Relaxed structures from a DFT study of the reaction O-As(OEt)2* + Sb(SiMe3)3 → O-As(OEt)(Sb(SiMe3)2)* + SiMe3(OEt) (ligand swap with a co-reactant; following O-H* + As(OEt)3 → O-As(OEt)2* + EtOH; the grafted As is bonded to one O of the surface) on α-cristobalite SiO2(101) with 4.9 single silanols per nm²

They can include metastable forms and reference structures, such as a clean host or a free molecule. Learned potentials proposed many of the starting structures, and made any amorphous part.

A slab (AsC8H38O65SbSi34), relaxed in r2SCAN+rVV10 with the first 40 atoms held:
147
Lattice="12.8567 0 0 -2.0524 12.6918 0 0 0 30" pbc="T T F"
H 7.08 2.814 6
H 3.353 5.987 6
H -0.375 9.16 6
H 8.755 12.333 6
H 1.73 0.184 6.474
H 10.859 3.357 6.474
H 7.132 6.53 6.474
H 3.405 9.703 6.474
O 5.86 1.102 7.332
O 2.133 4.275 7.332
O 11.262 7.448 7.332
O 7.535 10.621 7.332
Si 6.589 2.542 7.355
Si 2.862 5.715 7.355
Si -0.866 8.888 7.355
Si 8.264 12.061 7.355
Si 2.254 0.295 7.843
O 9.267 0.518 7.774
Si 11.383 3.467 7.843
O 5.539 3.691 7.774
Si 7.656 6.64 7.843
O 1.812 6.864 7.774
Si 3.929 9.813 7.843
O 10.941 10.037 7.774
O 0 2.816 7.898
O 9.129 5.989 7.898
O 5.402 9.162 7.898
O 1.675 12.335 7.898
Si 5.232 0.017 8.345
O 2.383 1.84 8.29
Si 1.505 3.19 8.345
O 11.512 5.013 8.29
Si 10.634 6.363 8.345
O 7.785 8.186 8.29
Si 6.907 9.536 8.345
O 4.058 11.358 8.29
O 7.806 2.577 8.414
O 4.078 5.75 8.414
O 0.351 8.923 8.414
O 9.481 12.096 8.414
Si 9.111 1.724 8.847
Si 10.774 11.237 8.848
O 10.409 2.682 8.861
Si 5.377 4.891 8.856
O 6.679 5.847 8.863
Si 1.65 8.066 8.856
O 2.953 9.021 8.864
O -0.772 12.184 8.867
O 1.537 3.855 9.809
O 10.68 7.017 9.815
O 6.928 10.168 9.825
O 5.225 0.581 9.864
O 10.507 10.667 10.334
O 8.96 1.166 10.352
O 5.191 4.314 10.356
O 1.459 7.512 10.363
O 0.186 2.11 11.213
O 9.173 5.357 11.177
Si 9.987 6.754 11.24
Si 0.894 3.567 11.253
O 5.442 8.548 11.266
Si 6.259 9.947 11.272
Si 4.625 0.384 11.354
O 1.751 11.68 11.443
O -0.184 4.721 11.599
O 8.971 7.96 11.571
O 5.292 11.193 11.599
O 3.641 1.622 11.681
Si 9.466 1.419 11.87
Si 5.671 4.538 11.889
Si 1.917 7.673 11.909
Si 11.03 10.828 11.854
O -0.368 10.154 11.967
O 10.93 0.803 12.131
O 7.146 3.925 12.132
O 3.396 7.077 12.139
O 9.571 2.989 12.235
O 5.792 6.112 12.236
Si 8.688 4.333 12.34
O -1.652 12.379 12.269
Si 12.493 1.108 12.371
O 2.064 3.639 12.359
O 11.133 6.725 12.381
Si 4.938 7.477 12.382
O 1.999 9.222 12.373
O 7.426 9.936 12.39
Si 1.115 10.575 12.44
O 5.813 0.392 12.454
Si -0.408 5.853 12.737
Si 8.731 9.058 12.735
O 8.406 0.678 12.823
Si 3.361 2.771 12.793
O 0.867 6.843 12.819
O 10.002 10.053 12.837
Si 5.147 12.304 12.776
O 4.638 3.77 12.867
O -0.104 1.815 13.816
O 8.908 5.06 13.79
O 5.124 8.123 13.863
O 1.02 11.135 13.965
H 0.816 1.806 14.129
H 9.812 5.019 14.135
O 8.399 8.294 14.138
O 2.929 2.126 14.212
O -0.748 5.134 14.161
H 8.597 7.348 14.172
H 6.031 8.267 14.162
O 5.193 11.615 14.238
H -0.418 4.235 14.279
H 4.606 10.863 14.394
H -0.519 8.741 14.457
H 3.461 1.397 14.608
H 6.413 1.924 14.837
H 10.702 8.278 14.925
H -1.34 11.818 14.903
O 4.43 0.208 15.327
H 1.432 7.348 15.342
H 3.042 8.079 15.292
C -1.159 8.508 15.309
As 2.266 11.086 15.256
H 9.876 11.293 15.3
H 5.129 2.766 15.717
C 10.871 11.478 15.714
C 5.927 2.028 15.808
H -0.773 7.611 15.796
C 2.356 7.488 15.902
H 2.818 6.502 16.028
C 5.389 0.7 16.285
H 10.791 12.287 16.443
H 4.157 12.671 16.382
H 6.662 2.405 16.522
Si -1.301 9.933 16.509
H 4.894 0.791 17.258
Sb 0.978 10.604 17.532
Si 2.073 8.243 17.59
H 9.476 9.146 17.561
H 4.384 9.119 17.86
C 10.467 9.411 17.942
H 0.021 6.932 18.112
C 3.733 8.456 18.435
H 4.238 7.49 18.522
H 10.868 8.542 18.467
C 0.972 7.124 18.613
H 10.344 10.217 18.669
H 1.465 6.159 18.765
H 3.628 8.878 19.436
H 0.756 7.549 19.594

A slab (AsC8H38O65SbSi34), relaxed in r2SCAN+rVV10 with the first 40 atoms held:
147
Lattice="12.8567 0 0 -2.0524 12.6918 0 0 0 30" pbc="T T F"
H 7.08 2.814 6
H 3.353 5.987 6
H -0.375 9.16 6
H 8.755 12.333 6
H 1.73 0.184 6.474
H 10.859 3.357 6.474
H 7.132 6.53 6.474
H 3.405 9.703 6.474
O 5.86 1.102 7.332
O 2.133 4.275 7.332
O 11.262 7.448 7.332
O 7.535 10.621 7.332
Si 6.589 2.542 7.355
Si 2.862 5.715 7.355
Si -0.866 8.888 7.355
Si 8.264 12.061 7.355
Si 2.254 0.294 7.843
O 9.266 0.518 7.774
Si 11.383 3.467 7.843
O 5.539 3.691 7.774
Si 7.656 6.64 7.843
O 1.812 6.864 7.774
Si 3.929 9.813 7.843
O 10.942 10.037 7.774
O 0 2.816 7.898
O 9.129 5.989 7.898
O 5.402 9.162 7.898
O 1.675 12.335 7.898
Si 5.232 0.017 8.345
O 2.383 1.84 8.29
Si 1.505 3.19 8.345
O 11.512 5.013 8.29
Si 10.634 6.363 8.345
O 7.785 8.186 8.29
Si 6.907 9.536 8.345
O 4.058 11.358 8.29
O 7.806 2.577 8.414
O 4.078 5.75 8.414
O 0.351 8.923 8.414
O 9.48 12.096 8.414
Si 9.106 1.72 8.851
O 10.408 2.675 8.865
Si 5.377 4.892 8.856
O 6.681 5.847 8.864
Si 1.649 8.066 8.855
O 2.955 9.017 8.864
Si 10.778 11.239 8.853
O -0.774 12.19 8.865
O 5.227 0.64 9.839
O 1.535 3.84 9.814
O 10.666 6.996 9.828
O 6.952 10.168 9.824
O 8.909 1.153 10.349
O 5.191 4.332 10.361
O 1.444 7.515 10.362
O 10.561 10.673 10.351
O 0.113 2.127 11.208
O 9.208 5.315 11.229
O 5.493 8.479 11.214
Si 4.596 0.376 11.305
Si 0.873 3.558 11.251
Si 9.998 6.729 11.264
Si 6.272 9.9 11.254
O 1.76 11.645 11.259
O -0.178 4.742 11.58
O 8.979 7.934 11.603
O 5.248 11.101 11.576
O 3.59 1.576 11.701
Si 9.4 1.345 11.88
Si 5.659 4.524 11.901
Si 1.915 7.681 11.903
Si 11.055 10.857 11.882
O 10.879 0.743 12.09
O 7.136 3.918 12.142
O 3.4 7.087 12.11
O -0.338 10.214 12.082
O 9.51 2.907 12.284
O 5.774 6.088 12.303
O -1.673 12.413 12.294
O 5.786 0.368 12.403
Si 12.424 1.115 12.358
O 2.035 3.603 12.364
Si 8.683 4.288 12.375
O 11.151 6.731 12.4
Si 4.941 7.468 12.362
O 2.009 9.229 12.362
O 7.422 9.912 12.392
Si 1.195 10.627 12.391
Si -0.388 5.852 12.74
Si 8.746 9.058 12.746
Si 5.065 12.208 12.747
O 8.363 0.546 12.825
Si 3.335 2.742 12.806
O 4.622 3.731 12.85
O 0.887 6.842 12.832
O 10.011 10.063 12.838
O -0.238 1.854 13.8
O 8.914 4.991 13.834
O 5.123 8.203 13.812
O 1.386 11.398 13.788
O -0.72 5.092 14.146
H 0.605 1.684 14.246
H -0.411 4.179 14.218
H 9.82 4.935 14.166
H 6.02 8.194 14.172
O 8.427 8.327 14.168
H 4.828 10.497 14.156
O 4.914 11.458 14.178
O 2.93 2.162 14.252
H 8.725 7.414 14.264
H -1.369 8.689 14.47
H 6.184 1.749 14.561
H 3.476 1.502 14.734
H 0.226 8.382 15.16
C -0.848 8.344 15.365
H -1.101 7.292 15.528
C 6.069 1.887 15.637
As 1.64 11.314 15.56
O 4.218 0.351 15.727
H 5.412 2.742 15.802
H 7.049 2.12 16.059
H 4.131 12.483 16.133
Sb -0.883 11.832 16.21
C 5.518 0.642 16.292
H 9.114 9.454 16.432
Si -1.298 9.361 16.868
C 9.743 9.189 17.283
H 5.392 0.802 17.368
H 3.021 2.037 17.518
H 9.519 8.152 17.553
H 1.348 2.407 17.923
H 0.797 8.878 18.145
H 9.463 9.821 18.129
C 2.242 1.882 18.267
C -0.274 8.758 18.32
Si 1.902 0.057 18.516
H -0.467 7.691 18.468
H 2.224 11.935 18.524
H 2.567 2.344 19.203
H -0.528 9.273 19.248
C 1.383 11.925 19.219
H 12.428 0.311 19.356
H 1.195 10.888 19.497
C -1.571 12.521 19.72
H -1.794 11.464 19.882
H 1.7 12.462 20.119
H 0.73 0.27 20.69

A slab (AsC8H38O65SbSi34), relaxed in r2SCAN+rVV10 with the first 40 atoms held:
147
Lattice="12.8567 0 0 -2.0524 12.6918 0 0 0 30" pbc="T T F"
H 7.08 2.814 6
H 3.353 5.987 6
H -0.375 9.16 6
H 8.755 12.333 6
H 1.73 0.184 6.474
H 10.859 3.357 6.474
H 7.132 6.53 6.474
H 3.405 9.703 6.474
O 5.86 1.102 7.332
O 2.133 4.275 7.332
O 11.262 7.448 7.332
O 7.535 10.621 7.332
Si 6.589 2.542 7.355
Si 2.862 5.715 7.355
Si -0.866 8.888 7.355
Si 8.264 12.061 7.355
Si 2.254 0.294 7.843
O 9.266 0.518 7.774
Si 11.383 3.467 7.843
O 5.539 3.691 7.774
Si 7.656 6.64 7.843
O 1.812 6.864 7.774
Si 3.929 9.813 7.843
O 10.942 10.037 7.774
O 0 2.816 7.898
O 9.129 5.989 7.898
O 5.402 9.162 7.898
O 1.675 12.335 7.898
Si 5.232 0.017 8.345
O 2.383 1.84 8.29
Si 1.505 3.19 8.345
O 11.512 5.013 8.29
Si 10.634 6.363 8.345
O 7.785 8.186 8.29
Si 6.907 9.536 8.345
O 4.058 11.358 8.29
O 7.806 2.577 8.414
O 4.078 5.75 8.414
O 0.351 8.923 8.414
O 9.48 12.096 8.414
Si 10.775 11.239 8.849
Si 9.107 1.721 8.85
O 10.408 2.677 8.864
Si 5.376 4.89 8.858
O 6.68 5.845 8.864
Si 1.65 8.065 8.853
O 2.954 9.017 8.865
O -0.773 12.186 8.866
O 5.264 0.65 9.832
O 1.539 3.835 9.82
O 10.67 6.995 9.828
O 6.929 10.156 9.833
O 8.931 1.148 10.349
O 10.519 10.683 10.343
O 5.181 4.322 10.361
O 1.446 7.497 10.352
O 0.149 2.087 11.195
O 9.204 5.309 11.211
O 1.811 11.603 11.177
Si 4.629 0.341 11.283
Si 0.891 3.527 11.258
Si 10.005 6.716 11.264
O 5.525 8.452 11.263
Si 6.288 9.884 11.285
O -0.169 4.691 11.621
O 8.994 7.919 11.621
O 5.261 11.074 11.643
O 3.583 1.509 11.674
Si 9.423 1.351 11.878
Si 5.658 4.483 11.904
Si 1.924 7.654 11.89
O -0.322 10.197 11.944
Si 11.06 10.839 11.858
O 10.899 0.743 12.11
O 7.144 3.889 12.117
O 3.407 7.062 12.098
O 9.537 2.914 12.273
O 5.76 6.039 12.331
O 2.017 9.206 12.341
Si 1.199 10.601 12.295
O -1.655 12.386 12.309
O 5.789 0.342 12.408
Si 12.45 1.094 12.359
O 2.059 3.554 12.372
Si 8.685 4.281 12.359
O 11.161 6.695 12.396
Si 4.946 7.431 12.388
O 7.459 9.908 12.399
O 8.377 0.568 12.82
Si 3.351 2.666 12.785
O 4.636 3.652 12.846
Si -0.379 5.829 12.755
O 0.901 6.813 12.819
Si 8.776 9.046 12.763
O 10.046 10.045 12.838
Si 5.088 12.22 12.781
O 1.361 11.397 13.695
O -0.189 1.845 13.794
O 8.896 4.992 13.816
O 5.088 8.138 13.853
H 0.709 1.795 14.154
O 2.94 2.031 14.222
H -0.435 4.175 14.247
H 9.794 4.939 14.169
O -0.686 5.106 14.186
H 5.985 8.193 14.208
O 8.454 8.33 14.191
H 8.757 7.42 14.295
H 4.693 10.643 14.313
O 4.992 11.556 14.255
H 3.248 1.162 14.522
H 10.126 11.758 15.209
H 1.783 6.084 15.319
As 1.725 10.761 15.341
H 2.95 7.392 15.514
Sb -0.346 9.081 15.548
H -1.361 12.606 15.94
H 5.894 0.267 16.039
H 4.934 1.759 16.075
C 2.294 6.705 16.056
O 1.183 12.33 16.065
C 10.598 12.023 16.157
H 8.992 9.214 16.582
C 5.251 0.894 16.66
H 2.932 6.057 16.666
H 9.902 12.657 16.714
Si 1.068 7.613 17.14
Si 11.045 10.495 17.136
C 4.051 0.116 17.154
H -0.635 5.818 17.23
H 5.839 1.253 17.507
C 9.515 9.479 17.502
H 3.391 0.744 17.757
H 2.314 11.968 17.786
C -0.082 6.393 17.976
H 9.759 8.556 18.033
H 2.747 9.26 17.961
H 8.828 10.055 18.13
C 2.021 8.592 18.431
H 0.488 5.69 18.59
H -0.805 6.894 18.623
H -0.037 11.476 18.59
C -0.99 10.971 18.752
H 2.58 7.905 19.074
H 1.369 9.193 19.065
H -1.643 11.652 19.307
H -0.813 10.097 19.381

A molecule (C5H14OSi), relaxed in r2SCAN+rVV10:
21
C5H14OSi
C 1.91 -0.06 -2.47
C 1.514 -0.037 -1.012
O 0.1 -0.11 -0.911
H 1.558 -0.977 -2.944
H 1.471 0.788 -2.996
H 2.996 -0.01 -2.573
H 1.971 -0.884 -0.483
H 1.88 0.883 -0.536
C -0.372 1.647 1.334
Si -0.704 -0.006 0.53
C -0.151 -1.375 1.675
C -2.502 -0.185 0.095
H 0.679 1.764 1.609
H -0.959 1.759 2.249
H -0.637 2.469 0.666
H -0.306 -2.356 1.221
H -0.711 -1.351 2.613
H 0.908 -1.289 1.929
H -2.824 0.615 -0.573
H -3.131 -0.15 0.988
H -2.688 -1.136 -0.409
